Calculated properties

We ran r²SCAN on an O atom (bonded to 1 Ga and 3 Zn; 3.18 Å from the defect) at an O vacancy (charge +2; the missing O was bonded to 1 In, 1 Ga and 2 Zn; nearest metals In at 2.4 Å, Zn at 2.4 Å, Ga at 2.6 Å, Zn at 3.0 Å and Zn at 3.2 Å) in a-InGaZnO4 cooled at a rate of 270 × 10¹² K/s (remark: such values missed their lab check; a learned potential made the glass) and found that its quadrupole coupling C_Q of ¹⁷O is 2.37 MHz and its field-gradient asymmetry η is 0.62.